{"compound": "Ga2AlAs3", "space_group": "No. 119", "method": "PBEsol", "energy relative to the P-4m2 order with 44% unlike pairs [meV/atom]": 0.061}
{"compound": "Ga4Al2P3Sb3", "space_group": "No. 25", "method": "PBE+D3(BJ)", "remark": "doubtful: it includes the strain energy of another functional's geometry", "energy relative to the P-4m2 order with 44% unlike pairs [meV/atom]": -0.168}